Al₃As₂Sb (Cm) by DFT-LDA -> calculated smallest direct gap 1.012 eV
ReMoO6 (P4/mmm), +1% biaxial strain in the (001) plane by CHGNet 0.3.0 (machine-learned potential) -> volume 14 Å³ per atom
Tl₆SeO₆ (R3̄), on the lattice of Tl6TeO6 by mBJ -> hole mass (harmonic mean over directions) 1.010 m_e
NbTi5C2N2 (C2), +2% biaxial strain in the (001) plane by PET-OMat-S (machine-learned potential) -> energy relative to the unstrained cell 11.60 meV/atom, mean in-plane stress, positive in tension 7.665 GPa
ordered Si₀.₅Ge₀.₅ (Pmm2) by r²SCAN+rVV10 -> volume 21 Å³ per atom
ordered Hg₀.₅Zn₀.₅S (P3m1), +3% uniaxial strain along [11-20] by SevenNet-l3i5 (machine-learned potential) (remark: without LO-TO splitting) -> highest zone-center phonon 306 cm⁻¹
VTiS₄ (P3̄m1), -2.4% biaxial strain in the (0001) plane by PBE+D3(BJ) -> magnetic moment 0.1 μB per atom
SnAuCuAg (F4̄3m) by DFT-LDA (remark: doubtful: it includes the strain energy of another functional's geometry) -> formation energy 0.0 eV per atom
chalcopyrite LISe by r2SCAN meta-GGA -> hole mass (harmonic mean over directions) 0.489 m_e
Ge₂ZrTiO₆ (I4mm) by MACE-MPA-0 (machine-learned potential) (remark: without LO-TO splitting) -> highest zone-center phonon 845 cm⁻¹
Mg₃PAs (Pmm2) by PBE+D3 -> bulk modulus 53 GPa
Mo₂W₂ZrHf (Imm2) by vdW-DF-C09 -> density of states within about 0.2 eV of the Fermi level 0.491 states/eV per atom, shear modulus (Hill average) 79.37 GPa, Young's modulus (Hill average) 212.8 GPa